With Boltzmann equation in r²SCAN+rVV10, with Li's mass set to 1, we obtain for LiInSi [F-43m] (temperature: 300, mass of: Li, mass: 1.0) an average phonon linewidth-to-frequency ratio at 300 K from the r2SCAN Boltzmann transport equation with the mass of one element modified of 11.61 %.